Simulation summary

DFT-r2SCAN run on La4MgO4Te3 (space group No. 166) finished: density = 6.11 g/cm³, energy above competing phases = 124 meV/atom, cohesive energy = 5.80 eV/atom
DFT-r2SCAN run on LiGe2N3 (space group No. 9) finished: density = 4.93 g/cm³, cohesive energy = 4.36 eV/atom
r2SCAN+rVV10 run on actinium mercury nitride AcHgN (space group No. 12) finished: density = 10.43 g/cm³, energy above competing phases = 135 meV/atom, cohesive energy = 3.89 eV/atom, states at Fermi level = 0.51 per eV per atom
DFT-r2SCAN run on cubic K2LiAlF6 (space group No. 225) finished: density = 3.15 g/cm³, energy above competing phases = -42 meV/atom, cohesive energy = 4.71 eV/atom; vs experimental value: K2LiAlF6 (high-temperature form, P3m1): density 2.998 g/cm³ (single crystal, X-ray density, X-ray diffraction)
DFT-PBE run on cesium potassium gadolinium telluride Cs4KGdTe4 (space group No. 23) finished: density = 3.75 g/cm³, energy above competing phases = 25 meV/atom, cohesive energy = 2.88 eV/atom
r2SCAN+U run on RbFeO2 (space group Ima2) finished: density = 4.22 g/cm³
r2SCAN+rVV10 run on potassium lutetium bromide K3LuBr6 (space group No. 163) finished: density = 3.40 g/cm³, energy above competing phases = 31 meV/atom, cohesive energy = 3.64 eV/atom
r2SCAN+rVV10 run on TaMnAs2F (space group No. 46) finished: density = 7.61 g/cm³, energy above competing phases = 284 meV/atom, cohesive energy = 4.74 eV/atom, states at Fermi level = 0.19 per eV per atom
r2SCAN+D4 run on CuNbBr4Cl2 (space group No. 1) finished: density = 4.11 g/cm³
DFT-r2SCAN run on V4RuC3 (space group R-3m) finished: density = 6.98 g/cm³, energy above competing phases = 80 meV/atom, cohesive energy = 6.48 eV/atom, states at Fermi level = 0.52 per eV per atom
r2SCAN+rVV10 run on Cs3KHgSe3 (space group Cc) finished: density = 4.54 g/cm³, cohesive energy = 2.65 eV/atom
DFT-PBE run on LaTeBr (space group P21/c) finished: density = 5.11 g/cm³, energy above competing phases = 31 meV/atom, cohesive energy = 4.44 eV/atom
r2SCAN+rVV10 run on Hg2CdO3 (space group Cmcm) finished: density = 10.13 g/cm³, energy above competing phases = 19 meV/atom, cohesive energy = 2.62 eV/atom
DFT-r2SCAN run on lithium magnesium manganese oxide Li2MgMn3O6 (space group No. 12) finished: density = 4.38 g/cm³, energy above competing phases = 71 meV/atom, cohesive energy = 4.84 eV/atom
DFT-r2SCAN run on calcium iron sulfide CaFe2S4 (space group No. 125) finished: density = 3.11 g/cm³, energy above competing phases = 29 meV/atom, cohesive energy = 4.38 eV/atom
DFT-PBE run on tantalum telluride Ta4Te (space group No. 129) finished: density = 13.55 g/cm³, cohesive energy = 7.12 eV/atom, states at Fermi level = 0.73 per eV per atom
DFT-r2SCAN run on LaTl (space group P4/mmm) finished: density = 9.18 g/cm³, energy above competing phases = -27 meV/atom, cohesive energy = 3.55 eV/atom, states at Fermi level = 0.62 per eV per atom
r2SCAN+rVV10 run on ordered Hg0.5Cd0.5Se (space group No. 160) finished: density = 6.81 g/cm³, energy above competing phases = 15 meV/atom, cohesive energy = 2.34 eV/atom
DFT-r2SCAN run on hafnium iridium hydride HfIrH (space group No. 63), spin polarization neglected finished: density = 16.04 g/cm³, cohesive energy = 5.92 eV/atom, states at Fermi level = 0.345 per eV per atom
DFT-r2SCAN run on TcO(SO4)·H2O (space group No. 12) finished: density = 3.16 g/cm³, cohesive energy = 4.36 eV/atom
DFT-r2SCAN run on radium iron molybdenum oxide Ra2FeMoO6 (space group No. 166) finished: density = 8.10 g/cm³, cohesive energy = 5.51 eV/atom, states at Fermi level = 0.12 per eV per atom
DFT-r2SCAN run on strontium manganese gallium oxide Sr2MnGaO5 (space group No. 36) finished: density = 5.16 g/cm³, energy above competing phases = 45 meV/atom, cohesive energy = 5.23 eV/atom
DFT-PBE run on intermetallic Zr2TiIn (space group No. 123) finished: density = 6.82 g/cm³, cohesive energy = 5.19 eV/atom, states at Fermi level = 0.89 per eV per atom
DFT-r2SCAN run on calcium titanium trioxide (space group No. 161) finished: density = 3.98 g/cm³, energy above competing phases = 10 meV/atom, cohesive energy = 6.50 eV/atom; vs experimental value: CaTiO3 (perovskite, Pnma): density 4.03 g/cm³ (293 K)
r2SCAN+U run on rubidium iron molybdate (space group No. 147) finished: density = 3.72 g/cm³, energy above competing phases = -12 meV/atom
DFT-PBE run on SrTe (space group P63/mmc) finished: density = 4.68 g/cm³, energy above competing phases = 29 meV/atom, cohesive energy = 3.74 eV/atom; vs experimental value: SrTe (Fm-3m): cohesive energy 660 kJ/mol (heats of formation); SrTe (rock-salt, Fm-3m): density 4.83 g/cm³
DFT-PBE run on intermetallic LiYPtPb (space group No. 216) finished: density = 10.31 g/cm³, energy above competing phases = 32 meV/atom, cohesive energy = 4.31 eV/atom, states at Fermi level = 0.006 per eV per atom
r2SCAN+D4 run on P2NH3S2 (space group No. 1) finished: density = 1.78 g/cm³, energy above competing phases = 62 meV/atom
DFT-r2SCAN run on NaLaS2 (space group P21/c) finished: density = 3.95 g/cm³, cohesive energy = 4.76 eV/atom
DFT-r2SCAN run on NaSrNi2O6 (space group P-6m2) finished: density = 4.61 g/cm³, energy above competing phases = 117 meV/atom, cohesive energy = 4.35 eV/atom, states at Fermi level = 0.37 per eV per atom
DFT-r2SCAN run on CuHg3Te4 (space group P-43m) finished: density = 7.56 g/cm³, energy above competing phases = 21 meV/atom, cohesive energy = 1.94 eV/atom, states at Fermi level = 0.40 per eV per atom
r2SCAN+rVV10 run on Hg3GeO2F6 (space group P-3m1) finished: density = 7.10 g/cm³, energy above competing phases = -47 meV/atom, cohesive energy = 3.21 eV/atom